First-principles data

r²SCAN+rVV10 predicts that a-Zr17.8Ti11.3La5.1O65.8 (remark: a learned potential made the glass) has a density of 5.241 g/cm³, a Young's modulus of 124 GPa, a mean coordination of the cations of 6.45, a mean bond length of 2.151 Å and a formation energy of -3.59 eV/atom.
r²SCAN+rVV10 predicts that amorphous germanium-tellurium-sulfur (29 at.% Ge, 7 at.% Te and 64 at.% S) (remark: a learned potential made the glass) has a density of 2.912 g/cm³, a Young's modulus of 15.5 GPa, a mean coordination of 2.58, a mean bond length of 2.258 Å and a formation energy of -0.235 eV/atom.
r²SCAN predicts that nickel-cobalt-boron metallic glass (44 at.% Ni, 27 at.% Co and 29 at.% B) (remark: a learned potential made the glass) has a density of 8.062 g/cm³, a mean coordination of 11.7, a mean bond length of 2.342 Å and a formation energy of -0.0643 eV/atom.
r²SCAN+rVV10 gives a-Zr11.7Te21.7O66.7 (remark: a learned potential made the glass) a density of 5.346 g/cm³, a Young's modulus of 60.1 GPa, a mean coordination of the cations of 4.69, a mean bond length of 2.029 Å and a formation energy of -1.99 eV/atom.
r²SCAN+rVV10 gives a-Zr16.1Hf9Y7.8Al6.3O39.5N21.3 (remark: a learned potential made the glass) a density of 6.320 g/cm³, a Young's modulus of 144 GPa, a mean coordination of the cations of 5.83, a mean bond length of 2.147 Å and a formation energy of -2.91 eV/atom.
r²SCAN+rVV10 predicts that amorphous Sb42Ge6Se32Te20 (remark: a learned potential made the glass) has a density of 5.518 g/cm³, a Young's modulus of 21.1 GPa, a mean coordination of 2.71, a mean bond length of 2.741 Å and a formation energy of -0.0750 eV/atom.
a learned potential predicts that amorphous germanium-arsenic-antimony-tellurium-selenium (11.5 at.% Ge, 24 at.% As, 15 at.% Sb, 37.1 at.% Te and 12.4 at.% Se) has a density of 5.250 g/cm³, a number density of 31.07 atoms/nm³ and a mean coordination of 2.785.
r²SCAN+rVV10 predicts that amorphous germanium-tellurium-selenium (47 at.% Ge, 27 at.% Te and 26 at.% Se) (remark: a learned potential made the glass) has a density of 5.122 g/cm³, a Young's modulus of 27.6 GPa, a mean coordination of 2.95, a mean bond length of 2.608 Å and a formation energy of -0.0346 eV/atom.